First-principles data

RbLiBi$_2$Mo$_4$O$_{16}$ (C2/c) was studied in DFT-HSE06, where its calculated least direct gap equals 3.97 eV, its calculated band gap with spin-orbit coupling equals 3.67 eV and its calculated least direct gap with spin-orbit coupling equals 3.67 eV.
Within r2SCAN+rVV10, Na5TaS4Br2 (Amm2) is found to have a hole mass (along b) of 0.57 m_e, a hole mass (along c) of 3.0 m_e and a hole mass (along a) of 32 m_e.
Within DFT-r2SCAN, gallium iodate (P6$_3$) is found to have a hole mass (in the ab plane) of 21 m_e and a hole mass (along c) of 6.1 m_e.
Within DFT-r2SCAN, YCoSn3 (I4mm) is found to have an interband ε2 (0.5 eV) of 63, an interband ε2 (0.75 eV) of 33, an interband ε2 (1 eV) of 31, an interband ε2 (1.25 eV) of 44, an interband ε2 (1.5 eV) of 36 and an interband ε2 (2 eV) of 25.
Within DFT-r2SCAN, TaNbMo (Fmm2) is found to have a mean Bader charge (Ta) of 0.13 e, a mean Bader charge (Nb) of 0.26 e and a mean Bader charge (Mo) of -0.38 e.
Within DFT-r2SCAN, VFeAs2 (Pmn2_1) is found to have a states at the Fermi level per eV per atom of its element (V 3d) of 0.28, a states at the Fermi level per eV per atom of its element (Fe 3d) of 0.52, a states at the Fermi level per eV per atom of its element (As 4s) of 0.008 and a states at the Fermi level per eV per atom of its element (As 4p) of 0.067.
Co2ZnGa (P4/mmm) was studied in DFT-r2SCAN, where its volume equals 11.8 Å³ per atom.
Within r2SCAN+rVV10, C4H6BF4LiO2 (P212121) is found to have a bulk over shear modulus of 2.10, a longitudinal sound speed of 3.24 km/s, a transverse sound speed of 1.75 km/s, a mean sound speed of 1.95 km/s, a Debye temperature of 275 K and a minimum lattice thermal conductivity of 0.84 W/(m K).
GdCo3O6 (C2/m) was studied in r2SCAN+U, where its magnetisation equals 0.74 T.
B20 AuBe was studied in DFT-r2SCAN, where its nearest neighbours (Au–Be) equals 2.50 Å.
barium hexafluorohafnate (Fm$\bar{3}$m) was studied in DFT-r2SCAN, where its mean Bader basin volume (Ba) equals 26.7 Å³, its mean Bader basin volume (Hf) equals 9.8 Å³ and its mean Bader basin volume (F) equals 18.0 Å³.
CuAg$_2$Zn$_5$ (I4/mmm) was studied in DFT-r2SCAN, where its states at the Fermi level per eV per atom of its element (Cu 3d) equals 0.058, its states at the Fermi level per eV per atom of its element (Ag 4d) equals 0.030 and its states at the Fermi level per eV per atom of its element (Zn 3d) equals 0.005.
Ra$_2$NiWO$_6$ (Fm$\bar{3}$m) was studied in r2SCAN+U shifted to the HSE06 gap, where its refractive index at long wavelengths equals 2.17, its electronic permittivity equals 4.73, its refractive index at 589 nm equals 2.24, its Abbe number equals 26, its onset of direct absorption at 1 per μm equals 4.70 eV and its calculated onset above band gap equals 0.21 eV.
Hf$_3$Ti$_2$Rh$_3$ (P6$_3$/mcm) was studied in DFT-r2SCAN, where its electrons per atom (filled shells, Hf 5d) equals 2.9, its band centre from the Fermi level (filled shells, Hf 5d) equals -2.35 eV, its electrons per atom (filled shells, Ti 3d) equals 2.9, its band centre from the Fermi level (filled shells, Ti 3d) equals -1.80 eV, its electrons per atom (filled shells, Rh 4d) equals 8.3 and its band centre from the Fermi level (filled shells, Rh 4d) equals -3.27 eV.
Within r2SCAN+rVV10, HgGa$_2$Po$_4$ (I$\bar{4}$) is found to have an electron mass (in the ab plane) of 0.020 m_e and an electron mass (along c) of 0.084 m_e.
Within r2SCAN+rVV10, PbIn$_2$NpCl$_8$ (P2/m) is found to have an electron mass within layers of 10 m_e, an electron density of states mass of 5.6 m_e, an effective density of conduction states at 300 K of 3.4e+20 per cm³, a distance to the next conduction band of its spin of 0.00 eV, a distance to the conduction bottom of the other spin of 0.64 eV and a hole mass of 2.3 m_e.
Tl3NdSm2S6 (C2/m) was studied in r2SCAN+rVV10, where its volume equals 27.1 Å³ per atom.
Cu$_2$Mn$_3$O$_8$ (C2/m) was studied in r2SCAN+U shifted to the HSE06 gap, where its onset of direct absorption at 1 per μm equals 3.08 eV, its calculated onset above band gap equals 0.21 eV, its onset of direct absorption at 10 per μm equals 3.72 eV, its direct absorption at 589 nm equals 0.00 per μm and its efficiency of an ideal solar cell 0.5 μm thick by direct absorption equals 3.5 %.
Within DFT-HSE06, YAu$_3$ (Fm$\bar{3}$m) is found to have a calculated band gap of 0.00 eV.
LaHoPdTe$_3$ (P2$_1$/m) was studied in r2SCAN+rVV10, where its permittivity at 633 nm (ε1) equals 17 and its permittivity at 633 nm (ε2) equals 7.2.
thallium monotelluride (I4/mcm) was studied in r2SCAN+rVV10, where its field gradient Vzz (Tl) equals 2.78 ×10²¹ V/m² and its field gradient's asymmetry (Tl) equals 0.78.
CsK2SbF6 (R3) was studied in r2SCAN shifted to the HSE06 gap, where its refractive index at 589 nm (across c) equals 1.55 and its refractive index at 589 nm (along c) equals 1.52.
Within DFT-HSE06, Cs$_2$SnAs$_2$S$_6$ (P$\bar{3}$m1) is found to have a calculated least direct gap of 1.21 eV, a calculated band gap with spin-orbit coupling of 1.21 eV and a calculated least direct gap with spin-orbit coupling of 1.21 eV.
Within DFT-r2SCAN, TlPuO (P4/nmm) is found to have a nearest neighbours (Pu–O) of 2.32 Å and a nearest neighbours (Tl–Tl) of 3.26 Å.